Simulation summary

| formula | space group | case | functional | remark | result |
|---|---|---|---|---|---|
| GaAl2P3 | No. 21 | -2% biaxial strain in the (010) plane | GFN1-xTB (tight binding) | - | strain energy per atom 5.826 meV/atom; average in-plane stress (σ_xx + σ_yy)/2 (tensile > 0) -2.226 GPa |
| Y3In2Al3N8 | No. 8 | -2.4% biaxial strain in the (001) plane | SevenNet-0 (machine-learned potential) | - | strain energy per atom 8.049 meV/atom; average in-plane stress (σ_xx + σ_yy)/2 (tensile > 0) -5.744 GPa |
| Ga4P3N | No. 8 | -1.2% biaxial strain in the (010) plane | GFN1-xTB (tight binding) | - | strain energy per atom 2.676 meV/atom; average in-plane stress (σ_xx + σ_yy)/2 (tensile > 0) -1.789 GPa |
| ordered Mg1.5Zn0.5SiO4 | No. 166 | +1.6% biaxial strain in the (0001) plane | rigid-ion Morse (force field) | - | strain energy per atom 5.446 meV/atom; average in-plane stress (σ_xx + σ_yy)/2 (tensile > 0) 5.509 GPa |
| rock-salt PbSe | - | +2% uniaxial strain along [110] | LDA | - | strain energy per atom 2.177 meV/atom; uniaxial stress (+ tensile, − compressive) 1.295 GPa |
| CoNiSi4 | No. 166 | +1.5% uniaxial strain along [11-20] | optB88-vdW | doubtful: it includes the strain energy of another functional's geometry | strain energy per atom -0.286 meV/atom |
| GeSi13 | No. 160 | -1% uniaxial strain along [1-100] | Tersoff (force field) | - | strain energy per atom 0.879 meV/atom; uniaxial stress (+ tensile, − compressive) -1.386 GPa |
| trigonal Se | No. 154 | +2% biaxial strain in the (0001) plane, other dimensions held | r2SCAN+D3(BJ) | - | strain energy per atom 0.467 meV/atom; average in-plane stress (σ_xx + σ_yy)/2 (tensile > 0) 0.545 GPa |